First-principles data

Formula; Symmetry; Method; Result
AgBi3O6; Cmc21; r2SCAN; "mean Bader atomic volume of silver 17.2 Å³; mean Bader atomic volume of bismuth 17.0 Å³; mean Bader atomic volume of oxygen 13.5 Å³"
Cs3SnCl6; P21/c; r2SCAN+rVV10; "mean Bader atomic volume of cesium 39.2 Å³; mean Bader atomic volume of tin 16.5 Å³; mean Bader atomic volume of chlorine 36.1 Å³"